Simulation summary

MACE-MPA-0 (machine-learned potential) gives AlCdInO4 (space group R3m) (remark: without LO-TO splitting) an ω_max(Γ) of 635 1/cm. PET-OMat-S (machine-learned potential) gives ordered Mg0.25Cd0.5Hg0.25S (space group I-42m) (+1% biaxial strain in the (001) plane) an average volume per atom of 26 Å^3/atom.